Calculated properties

HSE06 on r²SCAN geometries gives a Ga atom (neighbours O at 1.85, 1.85 and 1.87 Å; H at 1.61 Å; nearest metal Zn at 2.93 Å; 1.61 Å from the defect) at an O vacancy holding one H (charge -1; as H on metal; the missing O was bonded to 1 Ga and 2 Zn; nearest metals Ga at 1.7 Å, Zn at 1.9 Å, Zn at 2.1 Å, Ga at 3.2 Å and Ga at 3.6 Å) in InGaZnO4 with an amorphous structure (remark: such values missed their lab check; a learned potential made the glass; it may ionize in a larger cell; metals trap two of the electrons, and in HSE06 such forms are almost never as stable as charge +1) a ⁷¹Ga C_Q of -8.8 MHz and a η (EFG) of 0.56. HSE06 on r²SCAN geometries gives a Ga atom (with a share of the trapped electrons; neighbours O at 1.92, 1.98, 2.00 and 2.05 Å; nearest metal Ga at 2.63 Å; 1.58 Å from the defect) at an O vacancy (charge 0; the missing O was bonded to 3 Ga; nearest metals Ga at 1.5 Å, Ga at 1.6 Å, Ga at 2.5 Å, Ga at 3.3 Å and Ga at 3.3 Å) in Ga2O3 with an amorphous structure (remark: such values missed their lab check; a learned potential made the glass) a ⁷¹Ga C_Q of -14.4 MHz and a η (EFG) of 0.70.